First-principles data

Task: estimate the r2SCAN result for the Ti_Mo-B_i pair in Mo (space group Im-3m) (supercell of 108 sites, pair distance 1.98 Å, 4 shared host neighbours, B with 5 neighbouring Mo).
Answer: shortest B-Mo interatomic distance 1.98 angstrom